C16H10N4 [P-1]; r2SCAN+rVV10; elastic stiffness C24: -6.2 GPa; elastic stiffness C25: -3.5 GPa; elastic stiffness C26: 2.9 GPa; elastic stiffness C34: -10.6 GPa; elastic stiffness C35: -2.8 GPa; elastic stiffness C36: 6.7 GPa
CaPtCuAl5 [Imm2]; r2SCAN; elastic stiffness C11: 159 GPa; elastic stiffness C12: 61.1 GPa; elastic stiffness C13: 40.8 GPa; elastic stiffness C22: 180 GPa; elastic stiffness C23: 65.5 GPa; elastic stiffness C33: 166 GPa
Mg2Co [Fddd]; r2SCAN; elastic stiffness C11: 119 GPa; elastic stiffness C12: 52.5 GPa; elastic stiffness C13: 28.2 GPa; elastic stiffness C22: 126 GPa; elastic stiffness C23: 33.2 GPa; elastic stiffness C33: 137 GPa
Ca2Fe22O33 [P1]; r2SCAN+U; elastic stiffness C11: 262 GPa; elastic stiffness C12: 125 GPa; elastic stiffness C13: 117 GPa; elastic stiffness C22: 255 GPa; elastic stiffness C23: 122 GPa; elastic stiffness C33: 281 GPa
Li4(OH)3Cl [P21/m]; r2SCAN; elastic stiffness C44: 8.3 GPa; elastic stiffness C55: 9.3 GPa; elastic stiffness C66: 16.7 GPa; elastic stiffness C15: 6.9 GPa; elastic stiffness C25: 2.6 GPa; elastic stiffness C35: 7.0 GPa
SrP3 [C2/m]; r2SCAN; elastic stiffness C11: 95.9 GPa; elastic stiffness C12: 20.4 GPa; elastic stiffness C13: 26.0 GPa; elastic stiffness C22: 112 GPa; elastic stiffness C23: 32.5 GPa; elastic stiffness C33: 103 GPa
NbSe2Br2 [C2/m]; r2SCAN+rVV10; elastic stiffness C44: 6.8 GPa; elastic stiffness C55: 6.4 GPa; elastic stiffness C66: 40.4 GPa; elastic stiffness C15: 0.2 GPa; elastic stiffness C25: -1.2 GPa; elastic stiffness C35: 1.5 GPa
VMo4 [C2/m]; r2SCAN; elastic stiffness C11: 393 GPa; elastic stiffness C12: 184 GPa; elastic stiffness C13: 202 GPa; elastic stiffness C22: 401 GPa; elastic stiffness C23: 190 GPa; elastic stiffness C33: 386 GPa